Simulation summary

Calculations on Mn₂MgN₂ (P4₂/nmc) with r²SCAN yield a density ρ of 4.42 g/cm^3, a decomposition energy (negative if stable) of 130 meV per atom and a cohesive energy of 4.12 eV per atom.
With r²SCAN, we obtain for Ca₂LiP (P6₃/mmc) a density ρ of 1.87 g/cm^3, a decomposition energy (negative if stable) of 85 meV per atom, a cohesive energy of 3.10 eV per atom and a total density of states (TDOS) at EF of 0.10 per eV per atom.
Experimentally, CsReO4 (orthorhombic H0_4, Pnma) has a density of 4.99 g/cm³. Calculations on scheelite-type cesium perrhenate (no spin) with GGA-PBE yield a density ρ of 4.60 g/cm^3 and a cohesive energy of 5.47 eV per atom.
Calculations on LaNi2B2 (C2/c) with r²SCAN yield a density ρ of 7.03 g/cm^3, a decomposition energy (negative if stable) of 21 meV per atom, a cohesive energy of 5.60 eV per atom and a total density of states (TDOS) at EF of 0.48 per eV per atom.
With r²SCAN, we obtain for cubic perovskite HgCsF₃ (Pm3̄m) a density ρ of 6.72 g/cm^3, a decomposition energy (negative if stable) of -21 meV per atom and a cohesive energy of 2.96 eV per atom.
With optB86b-vdW, we obtain for ordered NbSe₁.₅S₀.₅ (R3m) a density ρ of 5.95 g/cm^3 and a total density of states (TDOS) at EF of 0.988 per eV per atom.
In the lab, CsAu (CsCl type, Pm-3m) shows a density of 7.065 g/cm³. Calculations on cesium auride (P6₃/mmc) with r²SCAN yield a density ρ of 6.84 g/cm^3, a decomposition energy (negative if stable) of 52 meV per atom, a cohesive energy of 2.37 eV per atom and a total density of states (TDOS) at EF of 0.00 per eV per atom.
With r2SCAN+rVV10, we obtain for Cs2PdBr4Cl2 (I4/mmm) a density ρ of 4.46 g/cm^3, a decomposition energy (negative if stable) of 3 meV per atom and a cohesive energy of 2.90 eV per atom.
With r²SCAN, we obtain for Fe2Rh3 (I4/mmm) a density ρ of 10.23 g/cm^3, a decomposition energy (negative if stable) of 12 meV per atom, a cohesive energy of 5.31 eV per atom and a total density of states (TDOS) at EF of 0.27 per eV per atom.
Calculations on CeNF (P4/nmm) with r²SCAN yield a density ρ of 6.55 g/cm^3, a decomposition energy (negative if stable) of -60 meV per atom and a cohesive energy of 6.06 eV per atom.
In the lab, Cu(IO3)2 (monoclinic) shows a density of 5.241 g/cm³ (288 K). With r2SCAN+rVV10, we obtain for Cu(IO3)2 (P21/m) a density ρ of 5.43 g/cm^3, a decomposition energy (negative if stable) of -56 meV per atom and a cohesive energy of 3.14 eV per atom.
Calculations on Fe(OH)₂Cl·H₂O (P1) with r²SCAN yield a density ρ of 2.36 g/cm^3, a decomposition energy (negative if stable) of 64 meV per atom and a cohesive energy of 3.76 eV per atom.